Computed values

According to r2SCAN, harmonic, triclinic Ag3GeO4 (space group P-1, #2) (element: Ag) has an RMS displacement of Ag along one axis at 298 K (r2SCAN) of 0.143 Å.